* LaCuSi₃ in Fmm2: r2SCAN+SOC density of states within about 0.4 eV of the Fermi energy 0.361 states/eV per atom
* Be₄ZrTi in Immm, +1% biaxial strain in the (001) plane: hybrid DFT (HSE06) density of states within about 0.2 eV of the Fermi energy 0.385 states/eV per atom, strain-induced change in total energy 2.330 meV/atom, average of the two in-plane principal stresses (tension taken as positive) 2.940 GPa